Computed values

crystal; symmetry; theory; result
Ag6Al2Si2O9; P-1; r2SCAN; volume 14 Å^3/atom
Ca2YH7; P3m1, #156; r2SCAN; "ρ 2.60 g/cc; E_hull (compound itself excluded from the hull) 26 meV/atom; E_coh per atom 3.13 eV per atom"